{"compound": "HfZrPd2Cu2Al2", "space_group": "P-4m2", "method": "TM", "theoretical band-gap energy [eV]": 0.00}
{"compound": "TiAu2Al", "space_group": "Fm-3m, #225", "system": "in the TiAu2In lattice", "method": "DFT (PBEsol)", "theoretical band-gap energy [eV]": 0.00}
{"compound": "Sn3Ge8Si", "space_group": "P3m1, #156", "system": "[11-20]–[0001] shear strain: +2.25%", "method": "hybrid DFT (HSE06)", "theoretical band-gap energy [eV]": 0.00}
{"compound": "Sc2RuIr", "space_group": "Fm-3m, #225", "method": "DFT (LDA)", "theoretical band-gap energy [eV]": 0.00}